Simulation summary

| Compound | Case | Theory | Remark | Migration barrier [eV] |
|---|---|---|---|---|
| monoclinic Ga2O3 | vacancy-assisted diffusion of substitutional Si on Ga sites, path: the lowest for long-range travel within one plane, charge -2 | DFT-HSE06 | depends on the cell's size; not checked against measurements | 3.28 |